DFT results

* Mn2LaCa2O7 (I4/mmm, no. 139): r2SCAN+U dNN(Mn–O) 1.87 angstrom, dNN(Ca–O) 2.23 angstrom, dNN(La–O) 2.68 angstrom
* TiLaPO (P4/nmm, no. 129): r²SCAN dNN(La–O) 2.38 angstrom, dNN(Ti–P) 2.47 angstrom
* Na2SrF4 (I41/amd): r²SCAN dNN(Na–F) 2.27 angstrom, dNN(Sr–F) 2.41 angstrom
* Hf2GeAs (R-3m, no. 166): r²SCAN dNN(Hf–Ge) 2.69 angstrom, dNN(Hf–As) 2.72 angstrom